Simulation summary

Mg<sub>5</sub>In<sub>6</sub>Ga (Immm), (001) surface, 6.7-Å-thick slab / HSE06 / electronic density of states near the Fermi level (within about 0.2 eV) 0.540 states/eV per atom
Ba<sub>3</sub>LaSn<sub>2</sub>O<sub>9</sub> (P-3m1), neutral vacancy on the Ba sublattice (V<sub>Ba</sub>) (site 1 of 2), 30-atom host supercell / HSE06 / electronic density of states near the Fermi level (within about 0.4 eV) 0.660 states/eV per atom